6H-perovskite Ba3ZnSb2O9 / DFT (r2SCAN) / shallow-donor binding energy in the hydrogenic effective-mass approximation: 15.7 meV / donor Bohr radius: 22.7 Å / static permittivity ε_s in the screened Coulomb potential of a point charge: 19.9
gahnite (ZnAl2O4), (100) surface plane / the study of adsorption in HSE06 (starting from r²SCAN's structures) / hybrid-DFT (HSE06) adsorption energy for *F: 1.26 eV